Computed values

compound; space group; system; method; result
vanadium gallium germanide V5GaGe2; I4/mcm; (101) surface, slab thickness = 8.5 Å; r2SCAN meta-GGA; workfunction 4.40 eV
intermetallic IrRh2Co4; Imm2; -; HSE06 hybrid DFT; magnetization M 1.60 μB per atom
sodium magnesium aluminum selenide NaMg2AlSe4; I-42m; (100) surface, slab thickness = 9.4 Å; HSE06 hybrid DFT; surface energy γ 0.62 J/m²
titanium tin telluride TiSnTe4; I-4; Al incorporated on the Sn sublattice (Al_Sn), 1-in-5 replacement; HSE06 hybrid DFT; substitution energy -0.04 eV